Q: What does LAK on r²SCAN geometries give for a Ga atom (bonded to 4 O; 3.44 Å from the defect) at interstitial H (charge -1; as a hydroxyl; nearest metals Ga at 2.4 Å, Ga at 2.5 Å, Ga at 2.6 Å, Ga at 3.1 Å and Ga at 3.2 Å) in non-crystalline Ga-Zn oxide of metal composition Ga:Zn = 5:1 (remark: such values missed their lab check; a learned potential made the glass; metals trap two of the electrons; includes a lasting rearrangement of the glass)?
A: The quadrupole coupling C_Q of ⁷¹Ga is -10.5 MHz.

Q: What does DFT (r2SCAN) give for a Ga atom (bonded to 4 O; 3.51 Å from the defect) at interstitial H (charge -1; as H on metal; nearest metals In at 1.8 Å, In at 1.9 Å, In at 3.1 Å, In at 3.3 Å and Ga at 3.4 Å) in In-Ga-Zn oxide (amorphous, 3:1:1 metal atomic ratio) (remark: such values missed their lab check; a learned potential made the glass; usually not the lowest form at this charge)?
A: The quadrupole coupling C_Q of ⁷¹Ga is 13.7 MHz and the field-gradient asymmetry η is 0.68.

Q: What does HSE06 on r²SCAN geometries give for a Ga atom (bonded to 5 O; 3.50 Å from the defect) at an O vacancy (charge +2; the missing O was bonded to 1 In and 2 Ga; nearest metals Ga at 2.1 Å, Ga at 2.2 Å, In at 2.9 Å, In at 3.3 Å and Ga at 3.4 Å) in non-crystalline In-Ga oxide of metal composition In:Ga = 1:2 (remark: such values missed their lab check; a learned potential made the glass)?
A: The quadrupole coupling C_Q of ⁷¹Ga is 3.1 MHz.

Q: What does DFT (r2SCAN) give for a Ga atom (bonded to 4 O; 2.08 Å from the defect) at an O vacancy (charge +2; the missing O was bonded to 2 In and 1 Ga; nearest metals Ga at 2.1 Å, In at 2.3 Å, In at 3.2 Å, In at 3.2 Å and Zn at 4.0 Å) in amorphous InGaZnO4 of low density (4.75 g/cm³) (remark: such values missed their lab check; a learned potential made the glass; includes a lasting rearrangement of the glass)?
A: The quadrupole coupling C_Q of ⁷¹Ga is 22.9 MHz and the field-gradient asymmetry η is 0.68.

Task: estimate the LAK on r²SCAN geometries result for a Ga atom (bonded to 4 O; 2.35 Å from the defect) at an O vacancy holding two H (charge +2; as one H on metal and a hydroxyl; the missing O was bonded to 2 Ga and 1 Zn; nearest metals Ga at 1.7 Å, Zn at 2.0 Å, Ga at 2.5 Å, Zn at 2.9 Å and Ga at 3.1 Å) in non-crystalline Ga-Zn oxide of metal composition Ga:Zn = 2:1 (remark: such values missed their lab check; a learned potential made the glass; includes a lasting rearrangement of the glass).
Answer: quadrupole coupling C_Q of ⁷¹Ga 15.0 MHz

Q: What does HSE06 on r²SCAN geometries give for a Ga atom (bonded to 5 O; 3.81 Å from the defect) at an O vacancy holding two H (charge 0; as two H on metals; the missing O was bonded to 2 In and 1 Ga; nearest metals Ga at 2.0 Å, In at 2.0 Å, In at 2.2 Å, Ga at 3.2 Å and Ga at 3.4 Å) in In-Ga-Zn oxide (amorphous, 3:2:1 metal atomic ratio) (remark: such values missed their lab check; a learned potential made the glass)?
A: The quadrupole coupling C_Q of ⁷¹Ga is 18.4 MHz.

Q: What does HSE06 on r²SCAN geometries give for a Ga atom (bonded to 4 O; 3.68 Å from the defect) at an O vacancy holding one H (charge -1; as H on metal; the missing O was bonded to 3 In and 1 Ga; nearest metals In at 2.1 Å, In at 2.2 Å, Ga at 2.5 Å, In at 2.7 Å and In at 3.6 Å) in non-crystalline In-Ga oxide of metal composition In:Ga = 3:1 (remark: such values missed their lab check; a learned potential made the glass; it may ionize in a larger cell; metals trap two of the electrons, and in HSE06 such forms are almost never as stable as charge +1)?
A: The quadrupole coupling C_Q of ⁷¹Ga is 18.3 MHz.

Q: What does LAK on r²SCAN geometries give for a Ga atom (neighbours O at 1.82, 1.83, 1.88 and 1.90 Å; nearest metal Ga at 2.84 Å; 2.56 Å from the defect) at interstitial H (charge +1; as a hydroxyl; nearest metals Ga at 2.4 Å, Ga at 2.5 Å, Ga at 2.5 Å, Ga at 2.6 Å and In at 3.2 Å) in non-crystalline In-Ga oxide of metal composition In:Ga = 1:1 (remark: such values missed their lab check; a learned potential made the glass)?
A: The quadrupole coupling C_Q of ⁷¹Ga is 18.6 MHz and the field-gradient asymmetry η is 0.44.

Q: What does LAK on r²SCAN geometries give for a Ga atom (bonded to 4 O; 3.59 Å from the defect) at an O vacancy holding two H (charge +2; as one H on metal and a hydroxyl; the missing O was bonded to 3 Ga; nearest metals Ga at 1.7 Å, Ga at 2.1 Å, Ga at 2.9 Å, Ga at 3.3 Å and Ga at 3.4 Å) in Ga₂O₃ (amorphous) (remark: such values missed their lab check; a learned potential made the glass)?
A: The quadrupole coupling C_Q of ⁷¹Ga is -12.1 MHz.

Task: estimate the HSE06 on r²SCAN geometries result for a Ga atom (bonded to 5 O; 3.10 Å from the defect) at an O vacancy holding one H (charge +1; as H on metal; the missing O was bonded to 2 In and 2 Ga; nearest metals In at 2.1 Å, Ga at 2.2 Å, Ga at 2.4 Å, In at 2.5 Å and Zn at 2.9 Å) in In-Ga-Zn oxide (amorphous, 2:3:1 metal atomic ratio) (remark: such values missed their lab check; a learned potential made the glass; the sign means little, as η is near 1).
Answer: quadrupole coupling C_Q of ⁷¹Ga 13.5 MHz

Task: estimate the HSE06 on r²SCAN geometries result for a Ga atom (bonded to 6 O; to 5 O without the defect; 2.56 Å from the defect) at interstitial H (charge +1; as a hydroxyl; nearest metals Zn at 2.3 Å, Ga at 2.5 Å, Ga at 2.6 Å, In at 2.6 Å and In at 2.9 Å) in amorphous In-Ga-Zn oxide (In:Ga:Zn = 2:1:3) (remark: such values missed their lab check; a learned potential made the glass; the sign means little, as η is near 1).
Answer: quadrupole coupling C_Q of ⁷¹Ga -16.3 MHz

Q: What does HSE06 on r²SCAN geometries give for a Ga atom (bonded to 4 O; 3.84 Å from the defect) at interstitial H (charge -1; as H on metal; nearest metals Zn at 1.7 Å, Zn at 2.0 Å, Zn at 2.4 Å, Zn at 2.5 Å and Zn at 2.9 Å) in amorphous Ga-Zn oxide (Ga:Zn = 1:5) (remark: such values missed their lab check; a learned potential made the glass; usually not the lowest form at this charge)?
A: The quadrupole coupling C_Q of ⁷¹Ga is -12.8 MHz.